{"formula": "VMo4Ir5", "sg": "P4/mmm, #123", "case": "(101) face, 10.8 Å film", "xc": "DFT-PBEsol", "density of states within about 0.2 eV of the Fermi level [states/eV per atom]": 0.923}
{"formula": "Sb8Se3", "sg": "C2/m, #12", "xc": "rev-vdW-DF2", "theoretical band gap [eV]": 0.00}
{"formula": "Ta4Mo5", "sg": "I4/mmm", "xc": "DFT-r2SCAN", "volume [Å³/atom]": 16.6}
{"formula": "YLuLa6O2", "sg": "Pmma, #51", "xc": "DFT-HSE06", "density of states within about 0.4 eV of the Fermi level [states/eV per atom]": 0.741}
{"formula": "AuCu2NiSn2", "sg": "C2/m, #12", "case": "(100) face, 6.5 Å film", "xc": "WC", "work function [eV]": 4.42}
{"formula": "Ti3In3Al2", "case": "slab cut parallel to the (10-10) plane, about 13 Å thick (on the ordered crystal's own axes), with Sn for the outermost Al", "xc": "DFT-r2SCAN", "work function [eV]": 4.12}
{"formula": "Ag5Cu4", "sg": "Fmmm, #69", "case": "(010) face, 8.1 Å film", "xc": "DFT-r2SCAN", "surface energy [J/m2]": 1.23}
{"formula": "Zn7SSe6", "sg": "Imm2, #44", "case": "neutral Zn vacancy (VZn) (site 2 of 4), 28-atom cell", "xc": "SOGGA", "remark": "doubtful", "net spin moment of the cell [μB]": 0.231, "largest spin moment on one atom [μB]": 0.070}